DFT (r2SCAN) predicts that Ca1 O4 Sc2 [P2₁/m, #11] has a static k value of 16.9.

DFT (PBEsol) predicts that Cd1 O4 Rb2 Zr1 [I4̄, #82] has a static k value of 10.0.

DFT (r2SCAN) gives As1 F4 K1 [C2, #5] (+0.75% (001) biaxial strain) a static k value of 6.2.

DFT (r2SCAN) predicts that YAl3N4 [I-42m] has a static k value of 10.3.

DFT (r2SCAN) predicts that Ga3 In1 N4 [R3m, #160] (remark: doubtful) has a static k value of 11.2.

DFT (PBEsol) gives half-Heusler TiNiGe [F4̄3m, #216] a static k value of 27.8.

DFT (r2SCAN) gives K3 Po2 Rb1 [P4̄m2, #115] a static k value of 5.9.

r2SCAN+D3(BJ) predicts that Cs5 F1 H4 [R3̄m, #166] has a static k value of 8.3.

DFT (PBEsol) gives alpha-PbO2-type GeO2 [Pbcn] a static k value of 14.2. In the lab, GeO2 (phase not stated) shows a static permittivity of 7.44 (in the basal plane, 298 K, infrared).

DFT (r2SCAN) gives rock-salt AgCl (uniaxial [111] strain of -1.6%) a static k value of 10.9. In experiments on unstrained AgCl (Fm-3m), the static permittivity is 12.3 (at 2 MHz).

DFT (r2SCAN) gives 2H-AgAlO₂ (-0.75% (112̄0) biaxial strain) a static k value of 10.0.

DFT (r2SCAN) predicts that CdZnS2 [Cm] has a static k value of 9.0.

DFT (r2SCAN) predicts that Ge1 Hf1 Ir1 Li1 [F4̄3m, #216] (sheared by +3% between the [001] and [110] axes) has a static k value of 25.9.

r2SCAN+D3(BJ) gives Sr2TlIO6 [R3] a static k value of 12.3.

DFT (PBEsol) gives Ca1 Ge1 K2 S4 Sn1 [Cm, #8] (remark: doubtful) a static k value of 20.4.

DFT (r2SCAN) predicts that rock-salt MgSe [Fm3̄m, #225] (uniaxial [001] strain of +3.6%) has a static k value of 24.0.